{"formula": "α-cristobalite SiO2(101) slab bearing 4.9 single silanols (≡Si-OH) per square nanometer of surface", "case": "those unreacted O-H bonds that were held in place (4 per cell) around the step O-HfCl3* + tBuOH → O-HfCl2(OtBu)* + HCl (earlier: HfCl4 binds at O-H and loses Cl as HCl), slab model with a cell area of 1.6 nm²", "xc": "finite-field PBEsol", "remark": "not checked against measurements; each bond is taken as a local mode", "total stretching-mode intensity IIR before the reaction step (surface-normal field) [km/mol]": 161}